full-Heusler Co2MnSb / PBE+D2 (remark: doubtful) / near-Fermi-level density of states (DOS, window half-width ≈ 0.2 eV) 0.308 states/eV per atom / spin polarisation near the Fermi level 51.32 %